Simulation summary

SnSiP2 in I-42d by HSE06 (remark: doubtful: it includes the strain energy of another functional's geometry) → enthalpy of formation 0.1 eV/atom
monoclinic Ag4SiCO6 in Pm, #6 by LDA → enthalpy of formation -1.2 eV/atom
triclinic AgAu3O4 in P1, #1 by r²SCAN (remark: doubtful) → enthalpy of formation -0.2 eV/atom
trigonal BaMoV2O8 in P-3m1, #164 by PBEsol (remark: doubtful) → enthalpy of formation -2.4 eV/atom
monoclinic AgIrPt4Al8 in P2/m, #10 by LDA (remark: doubtful: it includes the strain energy of another functional's geometry) → enthalpy of formation -0.9 eV/atom
rhombohedral Pb2CdSn2S5 in R-3m, #166 by PBEsol → enthalpy of formation -0.5 eV/atom
tetragonal MgIr2Ga2 in P4/mbm, #127 by MACE-MPA-0 (machine-learned potential) → enthalpy of formation -0.5 eV/atom
monoclinic BaLaAlS4 in P21/m, #11 by TM (remark: doubtful: it includes the strain energy of another functional's geometry) → enthalpy of formation -2.0 eV/atom